DFT results

Calculations on the elementary step Me-amd_ads + CH<sub>3</sub>CH<sub>2</sub>OH_ads → HMe-amd_ads + CH<sub>3</sub>CH<sub>2</sub>O_ads on the (111) facet of Rh (HMe-amd: N,N'-dimethylacetamidine, Me-amd: N,N'-dimethylacetamidinate) with optB88-vdW//rev-vdW-DF2 (remark: not checked against measurements) yield a reaction energy (each species adsorbed separately) of -0.12 eV. Calculations on the reaction O-H* + Ru(EtCp)2 → O-Ru(EtCp)* + EtCpH (Ru(EtCp)2 = bis(ethylcyclopentadienyl)ruthenium) at a full inhibitor layer of 3-hexyne (bound by hexyne + H* → C6H11*; 2.5 per nm²) on a-HfO<sub>2</sub> (6.7 OH/nm²) (A = 1.19 nm² per cell) with rev-vdW-DF2//r²SCAN+rVV10 (remark: not checked against measurements; one patch of a glass that a learned potential made) yield a reaction energy (from the separated reactants to the separated products) of 1.81 eV. Calculations on CH<sub>2</sub>CC(ads) → CHCC(ads) + H(ads) on CoAl(110) with mixed Al/Co termination with r²SCAN+rVV10//rev-vdW-DF2 (remark: not checked against measurements; the slab's lower magnetic state isn't used) yield a reaction energy (each species adsorbed separately) of -0.09 eV. With RPBE//rev-vdW-DF2, we obtain for CF<sub>3</sub>C(O)<sub>2</sub>CHC(O)CF<sub>2</sub>O(a) → CF<sub>3</sub>C(O)<sub>2</sub>CHC(O)CFO(a) + F(a) on the Cu(111) facet (remark: not checked against measurements) a reaction energy (each species adsorbed separately) of -0.72 eV. Calculations on the elementary step CHNH* + * → CNH* + H* on Mo<sub>5</sub>Si<sub>3</sub>(110) with Si termination with RPBE//rev-vdW-DF2 (remark: not checked against measurements) yield a reaction energy (each species adsorbed separately) of 0.29 eV. With rev-vdW-DF2 on r²SCAN+rVV10 geometries, we obtain for the reaction Si-O + H2O → Si-OH + H-O of one molecule with one Si-O bond in a-SiO<sub>2</sub> (1 OH per 6 Si, Si<sub>36</sub>O<sub>75</sub>H<sub>6</sub> supercell) (for one representative 1.61 Å Si–O bond, attacked Si coordinated by 4 O, leaving O by 2 Si, Si–O–Si angle 171°) (remark: the same calculation in r2SCAN+rVV10 missed its lab check on reaction energies; the glass is a bond-switching model) a reaction energy (from the free gas and the empty glass, negative if favourable) of -0.06 eV. Calculations on Al(N(CH<sub>3</sub>)<sub>2</sub>)F<sub>2</sub>* → AlF<sub>2</sub>* + N(CH<sub>3</sub>)<sub>2</sub>* on the Al-terminated RuAl(100) surface with RPBE//rev-vdW-DF2 (remark: this method puts whole depositions too far uphill) yield a reaction energy (each species adsorbed separately) of 1.00 eV. With RPBE//rev-vdW-DF2, we obtain for the surface reaction MoO(ads) → Mo(ads) + O(ads) on Mo(111) (remark: this method puts whole depositions too far uphill) a reaction energy (each species adsorbed separately) of 0.47 eV. With r²SCAN+rVV10, we obtain for the reaction Ru(EtCp)2 → Ru(EtCp)* + EtCp* (Ru(EtCp)2 = bis(ethylcyclopentadienyl)ruthenium) on bare amorphous Al<sub>2</sub>O<sub>3</sub> surface (A = 1.11 nm² per cell) (remark: not checked against measurements; one patch of a glass that a learned potential made) a reaction energy (from the separated reactants to the adsorbed products) of 0.14 eV. With RPBE//r²SCAN+rVV10, we obtain for the etch step (*Si)3Si• + BCl3(g) → (*Si)3SiCl + BCl2(g) (the dangling bond taking Cl from BCl3) on H-Si(111) surface with each top Si atom singly terminated (simulation cell of 1.15 nm²) (remark: not checked against measurements) a reaction energy (from the separated reactants to the separated products) of 0.93 eV, a reaction energy (from the separated reactants to the adsorbed products, before desorption) of 1.05 eV and a desorption energy of the gaseous product of -0.11 eV. Calculations on the reaction HfCl4 → HfCl3* + Cl* at a full inhibitor layer of (dimethylamino)trimethylsilane (bound by SiMe3(NMe2) → SiC5H14N* + ½ H2; 1.8 per nm²), less one molecule per cell, on pristine Pt(111) (A = 1.67 nm² per cell) with optB88-vdW//r²SCAN+rVV10 (remark: not checked against measurements) yield a reaction energy (from the separated reactants to the adsorbed products) of -2.01 eV. With r²SCAN+rVV10, we obtain for the reaction [C2H3O2]* + RuCp2 → C5H5* + [C2H3O2]Ru(C5H5) (RuCp2 = bis(cyclopentadienyl)ruthenium) at a full inhibitor layer of acetic acid (bound by AcOH + OH* → C2H3O2* + H2O; 0.7 per nm²) on methylated a-SiO<sub>2</sub> (SiOCH model) with 2.8 Si-CH<sub>3</sub> and 1.4 OH per nm² (A = 1.45 nm² per cell) (remark: not checked against measurements; one patch of a glass that a learned potential made; the by-product is still bonded; the slab may have a lower form) a reaction energy (from the separated reactants to an intermediate that still holds the by-product) of 2.02 eV. Calculations on the reaction Al(N(CH3)2)F2* → AlF2* + N(CH3)2* on Al/Ir-terminated IrAl(110) with rev-vdW-DF2 (remark: this method puts whole depositions too far uphill) yield a reaction energy (each species adsorbed separately) of 0.37 eV. Calculations on the reaction O-H* + MoOF4 → O-MoOF3* + HF on β-Si<sub>3</sub>N<sub>4</sub>(0001) with 6.0 × 10¹⁴ cm⁻² OH and 6.0 × 10¹⁴ cm⁻² NH (A = 1.50 nm² per cell) with HSE06-D3(BJ)//r²SCAN+rVV10 (remark: not checked against measurements; the slab has a lower form) yield a reaction energy (from the separated reactants to the separated products) of -0.44 eV. With optB88-vdW//rev-vdW-DF2, we obtain for the reaction Ru(dmpd)2* + H* → Ru(dmpd)* + Hdmpd* on Ru(10-11) (Hdmpd: 2,4-dimethyl-1,3-pentadiene, dmpd: 2,4-dimethylpentadienyl) (remark: this method puts whole depositions too far uphill) a reaction energy (each species adsorbed separately) of -3.80 eV. Calculations on the etch step *CoI + *I → CoI2(g) (the Co is an adatom, and takes I from the terrace) on Co(0001) with a terrace I coverage of 4.8 nm⁻² (surface area of 0.84 nm² per cell) with r²SCAN+rVV10 (remark: not checked against measurements; another form of the site takes a further ligand with no barrier; other bonds change too; the open-shell product is less sure) yield a reaction energy (to the separated products) of 2.71 eV. Calculations on SiHCH3* → SiCH3* + H* on Ni/Si-terminated NiSi(111) with optB88-vdW//rev-vdW-DF2 (remark: not checked against measurements) yield a reaction energy (each species adsorbed separately) of -0.80 eV. Calculations on the reaction cyclo[CH(SiCl)CHCHCHCH]* → cyclo[CH(Si)CHCHCHCH]* + Cl* on Si-terminated TaSi2(10-12) with RPBE//rev-vdW-DF2 (remark: not checked against measurements) yield a reaction energy (each species adsorbed separately) of -0.51 eV. Calculations on the reaction CH3CH(CH3)O* → CH3C(CH3)O* + H* on Al-terminated Al3Ti(110) with optB88-vdW//rev-vdW-DF2 (remark: not checked against measurements) yield a reaction energy (each species adsorbed separately) of 0.92 eV. Calculations on the reaction OH* → H* + O* on Si-terminated NbSi2(10-12) with r²SCAN+rVV10//rev-vdW-DF2 (remark: not checked against measurements; the surface itself rearranges) yield a reaction energy (each species adsorbed separately) of -0.63 eV. Calculations on the reaction SiHCl* → SiCl* + H* (decomposition of an adsorbed fragment; the group's H moves to a surface Ge atom that is bonded to its site) bridging neighbouring atoms of two dimers in one row (Ge and Ge) on otherwise clean 1 ML Ge/Si(001)-(2×1) (A = 2.36 nm² per surface cell) with RPBE//r²SCAN+rVV10 (remark: not checked against measurements; a state with two lone dangling bonds may have a lower, spin-polarized form; the initial surface has a lower form) yield a reaction energy of -0.18 eV. Calculations on NH_ads → H_ads + N_ads on NiAl(110), Al/Ni-terminated with RPBE//rev-vdW-DF2 (remark: not checked against measurements) yield a reaction energy (each species adsorbed separately) of 0.57 eV. With rev-vdW-DF2, we obtain for the reaction Al(Me-amd)* → Al* + Me-amd* on Ni(111) (Me-amd: N,N'-dimethylacetamidinate) (remark: this method puts whole depositions too far uphill) a reaction energy (each species adsorbed separately) of 0.83 eV. With RPBE//r²SCAN+rVV10, we obtain for the etch step (*Ge)GeF3 + HCl(g) → *GeH + GeClF3(g) (HCl breaking the last Ge-Ge back bond; once the site has reacted with 2 HF) on Ge(100)-(2×1), with one H on each dimer atom (1.28 nm² cell) (remark: not checked against measurements; may include the relief of strain in an etched pit; other bonds change too) a reaction energy (from the separated reactants to the separated products) of 0.73 eV and a reaction energy (from the separated reactants to the adsorbed products, before desorption) of 1.02 eV. Calculations on *MoO<sub>2</sub>(HCl)N → *MoO<sub>2</sub>N + *HCl on β-Mo<sub>2</sub>N(001) (Mo/N-terminated) with optB88-vdW//rev-vdW-DF2 (remark: this method puts whole depositions too far uphill) yield a reaction energy (each species adsorbed separately) of -0.15 eV. Calculations on the reaction [C2H5S]* + HfCl4 → Cl* + [C2H5S]HfCl3 at a full inhibitor layer of ethanethiol (bound by EtSH → C2H5S* + ½ H2; 6.1 per nm²) on bare W(110) (1.48 nm² cell) with r²SCAN+rVV10 (remark: not checked against measurements; the separated products may be too high) yield a reaction energy (from the separated reactants to the separated products) of 1.50 eV. Calculations on the reaction SiF(CH3)2* → SiFCH3* + CH3* on Ir(111) with rev-vdW-DF2 (remark: not checked against measurements) yield a reaction energy (each species adsorbed separately) of -0.47 eV. Calculations on the reaction [C2H5O]* + MoCl5 → Cl* + [C2H5O]MoCl4 at a full inhibitor layer of ethanol (bound by EtOH + OH* → C2H5O* + H2O; 4.7 per nm²), less one molecule per cell, on a-Ta<sub>2</sub>O<sub>5</sub> (4.7 OH/nm²) (A = 1.27 nm² per cell) with r²SCAN+rVV10 (remark: not checked against measurements; one patch of a glass that a learned potential made; the separated products may be too high; the slab has a lower form) yield a reaction energy (from the separated reactants to the separated products) of -0.34 eV. With HSE06-D3(BJ)//r²SCAN+rVV10, we obtain for the reaction [C4H9S]* + Ru(tmm)(CO)3 → [C4H9S]Ru(tmm)(CO)2* + CO (Ru(tmm)(CO)3 = tricarbonyl(trimethylenemethane)ruthenium) at a full inhibitor layer of butanethiol (bound by BuSH + OH* → C4H9S* + H2O; 3.0 per nm²) on hydroxylated m-ZrO<sub>2</sub>(-111) surface (4.5 bridging OH/nm²) (A = 1.33 nm² per cell) (remark: not checked against measurements) a reaction energy (from the separated reactants to the adsorbed products) of 0.11 eV and a reaction energy (from the separated reactants to the separated products) of 0.22 eV. Calculations on the reaction CH* → C* + H* on Al-terminated θ-CuAl2(001) with optB88-vdW//rev-vdW-DF2 (remark: not checked against measurements) yield a reaction energy (each species adsorbed separately) of 1.06 eV. With RPBE//rev-vdW-DF2, we obtain for the reaction Al(CH3CH(CH2)CH3)Cl2* → AlCl2* + CH3CH(CH2)CH3* on Al/Rh-terminated RhAl(110) (remark: this method puts whole depositions too far uphill) a reaction energy (each species adsorbed separately) of 0.00 eV. Calculations on SiBr<sub>3</sub>I(ads) → SiBr<sub>3</sub>(ads) + I(ads) on Si-terminated tetragonal MoSi<sub>2</sub>(112) with rev-vdW-DF2 (remark: not checked against measurements; an adsorbate has partly split) yield a reaction energy (each species adsorbed separately) of -1.21 eV.